- ZnNi$_{7}$P$_{2}$ (I4/mmm, tetragonal): r²SCAN mean Bader basin volume (Ni) 11.1 Å³, mean Bader basin volume (Zn) 10.9 Å³, mean Bader basin volume (P) 12.7 Å³
- RhZr$_{3}$ (Cmcm, orthorhombic): r²SCAN absorption of a small sphere in water (400 to 700 nm) 13 μm²/μm³, absorption of a small sphere in water (700 to 1350 nm) 3.9 μm²/μm³
- CoScAs (P2$_{1}$/m, monoclinic): r²SCAN resistivity times mean free path along worst axis 109 ×10⁻¹⁶ Ω m², spin polarisation of current -16 %
- NpInCsSe$_{3}$ (P2$_{1}$/m, monoclinic): r2SCAN+rVV10 sizes of spin moments (with spin-orbit coupling, Np) 3.34 μB, net spin moment (with spin-orbit coupling) 3.50 μB per formula unit
- ZnCdS$_{2}$ (I-42d, tetragonal): r²SCAN field gradient Vzz (Cd) 2.41 ×10²¹ V/m², field gradient's asymmetry (Cd) 0.00, field gradient Vzz (Zn) -0.58 ×10²¹ V/m², field gradient's asymmetry (Zn) 0.00, quadrupole coupling size (Zn) 1.71 MHz, highest NQR line (Zn) 0.513 MHz
- RuLi$_{2}$F$_{6}$ (P4$_{2}$/mnm, tetragonal): HSE calculated band gap 2.65 eV
- double perovskite InAgCs$_{2}$F$_{6}$ (Fm-3m, cubic): r2SCAN shifted to the HSE06 gap refractive index at long wavelengths 1.57, electronic permittivity 2.45, refractive index at 589 nm 1.58, Abbe number 62, onset of direct absorption at 1 per μm 5.03 eV, calculated onset above band gap 0.89 eV
- SnNbTa$_{4}$ (C2/m, monoclinic): r²SCAN mean interband ε2 from 800 to 2500 nm 43
- AlRaSi$_{4}$O$_{3}$N$_{5}$ (Cmc2$_{1}$, orthorhombic): r²SCAN energy above hull 43 meV/atom, cohesive energy 6.01 eV/atom, density 4.39 g/cm³, formation energy with spin-orbit coupling -1.999 eV/atom
- TiZn$_{2}$O$_{4}$ (C2/m, monoclinic): r²SCAN mean Bader charge (Zn) 1.32 e, mean Bader charge (Ti) 2.37 e, mean Bader charge (O) -1.25 e
- Ga$_{3}$AuNa (I4mm, tetragonal): r²SCAN colour CIELAB (L*) 85, colour CIELAB (a*) 0.00, colour CIELAB (b*) 9, colour CIELAB (C*) 9
- NiPtCu2 (C2/m): r²SCAN states at Fermi level with spin-orbit coupling 0.47 per eV per atom, cohesive energy with spin-orbit coupling 4.47 eV/atom
- Sn$_{4}$S$_{5}$ (I4/m, tetragonal): r2SCAN+rVV10 mean Bader charge (Sn) 1.20 e, mean Bader charge (S) -0.96 e
- TiRbCsO$_{3}$ (C2/c, monoclinic): r²SCAN mean Bader charge (Cs) 0.84 e, mean Bader charge (Rb) 0.83 e, mean Bader charge (Ti) 2.23 e, mean Bader charge (O) -1.30 e
- AlInCs$_{2}$Se$_{4}$ (C2, monoclinic): r2SCAN+rVV10 shifted to the HSE06 gap onset of direct absorption at 1 per μm 3.56 eV, calculated onset above band gap 0.27 eV, onset of direct absorption at 10 per μm 3.98 eV, direct absorption at 589 nm 0.00 per μm, efficiency of an ideal solar cell 0.5 μm thick by direct absorption 1.0 %
- CsDy2CuS4 (Cmcm, orthorhombic): r2SCAN shifted to the HSE06 gap (remark: 4f levels left out) calculated onset above band gap 1.37 eV, onset of direct absorption at 10 per μm 3.58 eV, direct absorption at 589 nm 0.35 per μm, efficiency of an ideal solar cell 0.5 μm thick by direct absorption 9.9 %
- C$_{5}$H$_{9}$N$_{2}$O$_{8}$Tm (C222$_{1}$, orthorhombic): r2SCAN+rVV10 formation energy -1.10 eV/atom
- Fe$_{2}$RbBr$_{6}$ (C2, monoclinic): r2SCAN+U+rVV10 mean Bader basin volume (Rb) 29.7 Å³, mean Bader basin volume (Fe) 13.6 Å³, mean Bader basin volume (Br) 40.6 Å³
- Cr5Mn6Al (Cmmm): r²SCAN states at the Fermi level 0.60 per eV per atom
- Zr5Rh2Al4 (Pbam): r²SCAN volume 18.8 Å³/atom
- TiFe6Sn6 (P6/mmm): r2SCAN with spin–orbit coupling magnetic anisotropy constant -1.91 MJ/m³, magnetic anisotropy energy -0.44 meV per magnetic atom
- Ag12In3Sn (P4/mmm): r²SCAN plasma frequency 7.46 eV, rms Fermi velocity 11.8 ×10⁵ m/s, resistivity times mean free path 10.8 ×10⁻¹⁶ Ω m², lowest plasma frequency 7.24 eV, highest plasma frequency 7.57 eV, resistivity times mean free path along best axis 10.3 ×10⁻¹⁶ Ω m²
- Zn$_{2}$Au$_{2}$Rh (Cmmm, orthorhombic): r²SCAN nearest neighbours (Rh–Zn) 2.58 Å, nearest neighbours (Au–Zn) 2.68 Å
- GeAs$_{4}$Se$_{7}$ (P-3m1, trigonal): r2SCAN+rVV10 electrons per atom (filled shells, Se 4p) 4.3, band centre from the valence band top (filled shells, Se 4p) -3.13 eV
- GaCa$_{3}$P$_{3}$ (Pnma, orthorhombic): r²SCAN formation energy -1.20 eV/atom
- AlNiLaN (P4/nmm, tetragonal): r²SCAN formation energy -1.00 eV/atom
- CuPd$_{2}$Si$_{4}$ (R-3m, rhombohedral): r²SCAN field gradient Vzz (Pd) -3.43 ×10²¹ V/m², field gradient's asymmetry (Pd) 0.00, quadrupole coupling size (Pd) 54.7 MHz, highest NQR line (Pd) 16.4 MHz, field gradient Vzz (Cu) -3.23 ×10²¹ V/m², field gradient's asymmetry (Cu) 0.00
- SnGa$_{3}$Au$_{7}$ (C2/m, monoclinic): r²SCAN electrons per atom (filled shells, Sn 5s) 1.8, band centre from the Fermi level (filled shells, Sn 5s) -6.85 eV, electrons per atom (filled shells, Sn 5p) 2.5, band centre from the Fermi level (filled shells, Sn 5p) -3.47 eV
- Ag2SnSbS4 (Pmn21): r2SCAN+rVV10 quadrupole coupling size (Sb) 108 MHz, highest NQR line (Sb) 29.8 MHz
- PaNiCd$_{2}$O$_{6}$ (C2/m, monoclinic): r2SCAN+U electron mass (along c) 1.2 m_e, electron mass (along b) 1.8 m_e, electron mass (normal to the bc plane) 13 m_e
- ZnBiRbF$_{6}$ (P-31c, trigonal): r2SCAN with spin–orbit coupling valence spin splitting 0.00 meV, valence spin splitting coefficient α 0.00 eV Å, conduction spin splitting 0.00 meV, conduction spin splitting coefficient α 0.00 eV Å
- NbTaO$_{5}$ (Cc, monoclinic): r²SCAN field gradient Vzz (Ta) 15.6 ×10²¹ V/m², field gradient's asymmetry (Ta) 0.85, quadrupole coupling size (Ta) 1198 MHz, highest NQR line (Ta) 237 MHz, field gradient Vzz (Nb) -16.4 ×10²¹ V/m², field gradient's asymmetry (Nb) 0.34